Calculations on the reaction N-H* + MoCl5 → N-MoCl4* + HCl at a full inhibitor layer of CF3C2H4SH (bound by CF3C2H4SH + NH2* → C3H4SF3* + NH3; 3.4 per nm²) on amorphous Si3N4 with 4.3 NH2 and 4.3 NH per nm² (1.16 nm² cell, gas at 10 Pa) with transition-state theory on r2SCAN+rVV10 (remark: not checked against measurements; from a constrained structure, not a true saddle; its edge-sharing tetrahedra may be unusually reactive; one patch of a glass that a learned potential made; the slab has a lower form; with estimated vibrations) yield a log₁₀ of the Arrhenius prefactor for the surface reaction starting from the adsorbed state, in s⁻¹, at 400 °C of 10.7 and a log10 of the rate constant from the adsorbed state in s⁻¹ at 400 °C of 0.9.
Calculations on the reaction Si-O + H2 → Si-H + H-O of one molecule with one Si-O bond in Si30C10O55H30 model of organosilicate glass (SiCOH) with a methyl-to-silicon ratio of 1:3 (at one 1.63 Å bond picked for a low product, with the attacked Si bonded to 3 O and 1 C, and the leaving O to 2 Si at an angle of 145° to the bond, at the transition state) with r2SCAN+rVV10 (remark: the glass is a bond-switching model) yield a magnitude of the imaginary frequency with all other glass atoms fixed of 716 1/cm, a Si···O separation of the attacked centre and the leaving atom of 1.93 Å, a separation between the Si under attack and the incoming molecule's attacking H of 1.68 Å, a distance d(H–H) between the molecule's attacking atom and the atom being transferred of 1.18 Å and a leaving O–transferred H separation of 1.09 Å.